Formula  Symmetry  System  Functional  Remark  Result  experimental value
rhombohedral Ca$_3$Pd$_2$  R-3  (10-10) surface  r2SCAN+rVV10  -  work function φ 3.04 eV  -
monoclinic Sr$_2$Sc$_2$O$_5$  C2/m  (100) surface  DFT-r2SCAN  -  surface formation energy 0.83 J/m2  -
tetragonal Ba$_2$GeO$_4$  I4/mmm  -  r2SCAN+U  -  total magnetic moment per atom 0.00 μ_B/atom  -
orthorhombic BaY$_2$MgO$_5$  Pnma  -  r2SCAN+rVV10  -  total magnetic moment per atom 0.00 μ_B/atom  -
monoclinic Al$_2$Se$_3$  Cc  -  DFT-r2SCAN  -  electron density-of-states effective mass 0.25 m_0; DOS effective mass m$_d$* for holes 3.04 m_0; minimum CB to CB+1 separation ΔE$_{min}$ around the CBM 0.43 eV; electron effective mass in the lightest direction 0.21 m_0; electron effective mass in the heaviest direction 0.29 m_0; energy separation between the CBM and the opposite-spin conduction band edge 0.00 eV  -
orthorhombic WMo  Cmmm  -  DFT-r2SCAN  -  elongation of the equilibrium crystal shape 1.01; flatness of the crystal's equilibrium form 1; average surface energy of the equilibrium crystal shape 3.38 J/m2; 5 nm particle formation energy 0.413 eV/atom; Wulff crystal sphericity 0.96  -
monoclinic Bi$_7$Cu$_{16}$CrO$_{32}$  C2  -  r2SCAN+U  -  shear modulus of elasticity 49 GPa; Young modulus 133 GPa  -
tetragonal Nb$_3$B$_2$  P4/mbm  -  DFT (LDA)  -  calculated E$_{gap}$ 0.00 eV  band gap = 0 eV (metallic, no gap)
C11b Hf$_2$Cu  -  -  DFT-r2SCAN  -  enthalpy of formation -0.15 eV/atom  -
CuNi2O4  Fd-3m  -  DFT-r2SCAN  -  elongation of the equilibrium crystal shape 1; flatness of the crystal's equilibrium form 1; average surface energy of the equilibrium crystal shape 1.113 J/m2; 5 nm particle formation energy -0.917 eV/atom  -
tetragonal Hf$_3$Ge$_2$  P4/mbm  hydrogen in an interstitial position (H$_{\mathrm{i}}$)  DFT-r2SCAN  -  interstitial hydrogen binding energy 0.81 eV; change in cell volume induced by one extra hydrogen atom 0.5 Å³; change in total magnetization of the cell upon insertion of one H atom 0.00 μB  -
ZrPdSn  F-43m  -  vdW-DF3-opt2  -  enthalpy of formation -0.80 eV/atom  -
rhombohedral NH$_4$Be$_2$(BO$_3$)F$_2$  R3  -  r2SCAN+rVV10  -  volume 8.2 Å3/atom  -
cubic Mg$_3$GaN  Pm-3m  -  DFT-r2SCAN  -  total magnetic moment per atom 0.00 μ_B/atom  -
orthorhombic SrCaCu  Cmcm  -  r2SCAN+rVV10  -  volumetric mass density 3.18 g cm⁻³; decomposition energy (negative if stable) 18 meV/atom; cohesive energy per atom 2.80 eV/atom; N(E$_F$) 0.75 per eV per atom  -
monoclinic MnGa  P2$_1$  -  DFT-r2SCAN  -  volumetric mass density 6.95 g cm⁻³; decomposition energy (negative if stable) 103 meV/atom; cohesive energy per atom 3.17 eV/atom; N(E$_F$) 0.54 per eV per atom  -
tetragonal YFeSi  P4/nmm  -  vdW-DF-cx  -  volume 17.2 Å3/atom  -
monoclinic Ba$_{16}$Mn$_7$CrO$_{32}$  C2/m  -  r2SCAN+U  -  total magnetic moment per atom 0.00 μ_B/atom  -
In2AsP  P-4m2  interstitial Cu  r2SCAN+rVV10  may include the filling of a band  interstitial copper binding energy -1.92 eV  -
tetragonal TiZnGa$_2$  P4/mmm  -  r2SCAN+rVV10  -  bulk modulus B 121 GPa  -
monoclinic Pd$_5$Au$_7$  C2/m  -  DFT-r2SCAN  -  calculated E$_{gap}$ 0.00 eV  -
triclinic Ag$_3$BiTe$_4$  P-1  -  r2SCAN+rVV10  -  volume 27.3 Å3/atom  -
orthorhombic BaDyCuTe$_3$  Cmcm  neutral copper vacancy (V$_{\mathrm{Cu}}$)  r2SCAN+rVV10  4f moments left out  ΔM$_{tot}$ per vacancy 0.00 μB  -
BaSrAlTaO6  F-43m  -  DFT-r2SCAN  -  high-frequency dielectric constant ε$_∞$ (r2SCAN) 4.17  -